When As replacing N in w-AlN (charge +2, spin 1, about Cs symmetry, nucleus: Al with 3 N at 1.84 to 1.86 Å and 1 As at 2.31 Å, 2.31 Å from the atom with the most spin) is calculated with r²SCAN on HSE06 geometries, the quadrupole coupling eQVzz/h of ²⁷Al is 10.5 MHz and the net spin on the atom (in its Voronoi cell) is 0.018 electrons.
We ran r²SCAN+rVV10 on the reaction SiH4(g) → SiH3* + H* (dissociative adsorption; SiH3 goes to the As atom and H to the Ga atom) at the two atoms of one dimer (bare Ga and bare As) on clean c(4×4)α-reconstructed GaAs(001) surface (middle dimer in its block, cell area 1.28 nm²) and found that its Si-As distance at the transition state (a bond that the reaction forms) is 2.68 Å, its H-Ga distance at the transition state (a bond that the reaction forms) is 1.70 Å, its Si-H distance at the transition state (a bond that the reaction breaks) is 1.78 Å and its lower bound on the transition state's imaginary frequency is 346 cm-1.